(110) SrPdO3 surface (C222_1), top layer Sr, then O, from the bulk band edges; DFT (r2SCAN); IP 5.0 eV
ordered AlSb0.5As0.5 (I-42d), Sb_Al; r2SCAN+rVV10 with HSE06 band edges; zero-phonon energy for hole capture at a centre of charge 0 0.97 eV; relaxation energy for hole capture in charge state 0 0.17 eV; average phonon energy ⟨ħω⟩ for hole trapping at a defect of charge 0 24 meV; Huang–Rhys factor (lower bound) for hole capture in the 0 charge state 7.3; classical barrier for nonradiative hole capture in charge state 0 0.90 eV; peak emission energy Eem for hole capture at charge 0 (if radiative) 0.79 eV
layered monoclinic GeSe2, Br_Se, 4e (0.23, 0.12, 0.9), under optimal growth conditions for forming this defect; r2SCAN+rVV10 with HSE06 band edges; formation energy at the VBM for charge state +1 -0.11 eV; formation energy at the VBM for charge state 0 1.18 eV; formation energy at the VBM for charge state -1 2.56 eV
SrAl2O4 (P6_3), V_O, 6c position, (x, y, z) = (0.09, 0.37, 0.51), growth chemical potentials minimizing the defect's E_form; r2SCAN with HSE06 band edges (remark: further charges may be stable); formation energy at the VBM for charge state +2 -6.30 eV; formation energy at the VBM for charge state +1 -2.56 eV; formation energy at the VBM for charge state 0 0.82 eV
(010) SrCo2Sn8 surface (Cccm), top layer a half-occupied layer of Sn, then 2 Sn and Sn; DFT (r2SCAN); WF 4.3 eV
HfO2 (Pca21), Si on Hf's site next to interstitial H; PBE0; transition level (+/−) above Ev 4.06 eV
beta-HgS (F-43m), In_Hg; hybrid DFT (HSE06); donor level (+/0) above Ev 0.39 eV; donor level (+/0) below Ec 0.00 eV
bixbyite In2O3 (Ia-3), Si on In's site next to interstitial F; hybrid DFT (HSE06) (remark: Si_In–F_i(0) is lower with its parts further apart; Si_In–F_i can rearrange into a lower defect; F_i can rearrange into a lower defect); binding energy (positive if bound) for Si_In⁺ + F_i⁻ -> (Si_In–F_i)⁰ 0.57 eV
(101) CaNi4Sn2 surface (I4/mcm), top layer Ni, then Sn; DFT (r2SCAN); WF 4.0 eV
(101) AgCuHgSnTe4 surface (I-4), top layer a half-occupied layer of Hg, then Te; r2SCAN+rVV10; mean surface energy γ 0.42 J/m^2; mean direction-averaged surface stress (tensile positive) 0.0 N/m
YSc2N3 (P-3m1), Mg_Y, under the most favorable growth conditions for the defect; r2SCAN with HSE06 band edges; formation energy for EF in the middle of the band gap 0.73 eV
TiGeO4 (Cmmm), interstitial H; hybrid DFT (HSE06) (remark: further charges may be stable); donor level (+/0) above Ev 2.90 eV; donor level (+/0) below Ec 0.00 eV
(100) CuAlTeO6 surface (P4_2nm), top layer 3 O, then CuAlTe, pattern: 1 of 2 that end so, from the bulk band edges; hybrid DFT (HSE06); IP 9.0 eV
Ba2Sr2Bi2O (I4/mmm), Ba_i diffusion, ion charge: 2, path: the easiest; HSE06 on a learned potential's paths; diffusion barrier 0.97 eV
C14H8Cu2N6O (C2/c), V_O, host decomposition products as atomic reservoirs; r2SCAN+rVV10 with HSE06 band edges (remark: further charges may be stable); formation energy for EF in the middle of the band gap 2.54 eV
Na2MgAlF7 (Imma), Na migration by the vacancy mechanism, charge: 1, path: the easiest; HSE06 on a learned potential's paths; diffusion barrier 0.36 eV
ordered Sb2Se1.5S1.5 (Pmc2_1), neutral V_Se, 2a site (0, 0.38, 0.53), Se-rich conditions; r2SCAN+rVV10; energy of formation with atoms fixed at their unrelaxed positions 1.96 eV; change in net magnetic moment 0.0 μB
(111) beta-PbF2 surface, top layer F, then Pb; DFT (r2SCAN); filled surface-state level above Ev 0.32 eV; isotropic part of the surface stress tensor (positive for tension) 0.3 N/m
Li2MgIr (P-43m), (110) surface, ending in Li over Li2Mg2Ir2 and, on the other side, ending in Li4Mg2Ir2 over Li; DFT (r2SCAN); mean surface energy γ 1.10 J/m^2; mean direction-averaged surface stress (tensile positive) 0.4 N/m
(10-14) Zr2NiAs2 surface (P6_3/mmc), top layer As, then Zr; DFT (r2SCAN); WF 4.0 eV
(100) CoGeTe surface (Pbca), top layer Ge, then Te, from the bulk band edges; DFT (r2SCAN); conduction band minimum below the vacuum level 4.8 eV
ScTiN2 (R-3m), (10-11) surface, ending in Sc over N and, on the other side, ending in N over Ti; DFT (r2SCAN); mean surface energy γ 2.68 J/m^2; mean direction-averaged surface stress (tensile positive) 0.2 N/m
ceria (CeO2) (Fm-3m), (331) surface, ending in O over Ce; DFT (r2SCAN); surface energy per unit area 1.1 J/m^2 [experiment: CeO2 (Fm-3m): mean surface energy = 0.86 J/m² (surface enthalpy, hydrated surface, averaged over facets, calorimetry on nanoparticles)]
(10-10) BiGaTeO6 surface (P312), top layer Ga, then 2 O, from the bulk band edges; hybrid DFT (HSE06); IP 7.2 eV
(0001) ordered Hf0.5Zr0.5AuGa surface (P-6m2), top layer Hf, then Au and, on the other side, top layer Au, then Ga; DFT (r2SCAN); mean surface energy γ 1.74 J/m^2; mean direction-averaged surface stress (tensile positive) -1.7 N/m
Ca2MnSbO6 (P2_1/m), neutral V_Ca, 2e (0.51, 0.25, 0.04), Ca-rich environment; r2SCAN+U; formation energy 8.3 eV
zinc blende GaAs, Si_Ga–H_i pair; hybrid DFT (HSE06) (remark: shallow levels aren't counted); q_max (most positive stable charge) 2 e; most negative thermodynamically stable charge state 0 e
(110) BiNbO4 surface (Cmc2_1), top layer O, then Bi, O and O, from the bulk band edges; DFT (r2SCAN); conduction band minimum below the vacuum level 3.8 eV
(10-10) 2H-BaNiO3 surface (P6_3/mmc), top layer Ba, then O, from the bulk band edges; r2SCAN+U; IP 4.4 eV
ZnGa2SeS3 (P1), (201) surface, ending in ZnGa2SeS3 over ZnGa2SeS3, from the bulk band edges; DFT (r2SCAN); IP 6.6 eV
Zr2Ni2In (P4/mbm), neutral V_In, In-rich regime; DFT (r2SCAN) (remark: ends as Ni on In's site beside a vacancy of Ni); energy of formation with atoms fixed at their unrelaxed positions 3.26 eV; change in net magnetic moment 0.0 μB
Zr3Sn2Se8 (C2/m), Sn_Se, site multiplicity 4, Wyckoff letter i, coordinates 0.11, 0, 0.4; r2SCAN+rVV10 with HSE06 band edges (remark: further charges may be stable); transition level (0/2−) above Ev 0.53 eV; transition level (0/2−) below Ec 0.37 eV